DFT results

Cr6CN2 (P-31m), dilute Cu solute by r²SCAN (remark: it replaces Cr) -> dissolution energy at saturation 1.14 eV, relaxation volume ΔV_rel 0.8 Å³ per solute atom
BaMo2(P2O7)2 (C2/c) by r2SCAN+U -> P–O nearest-neighbor distance 1.50 Å, Mo–O nearest-neighbor distance 2.10 Å, Ba–O nearest-neighbor distance 2.80 Å